Simulation summary

gaseous Ga(NMe2)3 by r2SCAN+rVV10 → ΔE for 2 monomers → dimer, per dimer -1.72 eV
gaseous AlF2(OCH3) by HSE06-D3(BJ)//r2SCAN+rVV10 (remark: only r2SCAN+rVV10 has a lab check's verdict) → ΔE for 2 monomers → dimer, per dimer -3.12 eV
gaseous InF(NMe2)2 by r2SCAN+rVV10 → ΔE for 2 monomers → dimer, per dimer -2.37 eV